Simulation summary

| Crystal | Case | Theory | Minimum K–O interatomic distance in charge state 0 [Å] | Potassium displacement from the lattice site in the 0 charge state [Å] | Minimum K–O interatomic distance in charge state -1 [Å] | Potassium displacement from the lattice site in the -1 charge state [Å] | Minimum K–O interatomic distance in charge state -2 [Å] | Potassium displacement from the lattice site in the -2 charge state [Å] |
|---|---|---|---|---|---|---|---|---|
| hafnon (hafnium silicate) | K substitutional on Si | r2SCAN | 2.27 | 1.44 | 2.27 | 0.95 | 2.19 | 0.92 |